formula & symmetry & system & functional & volume per atom [Å3/atom] \\
\hline
Cd₃PtGa₃Ge₂ & P6̄2m, hexagonal & at 3 GPa & CHGNet 0.3.0 (machine-learned potential) & 19 \\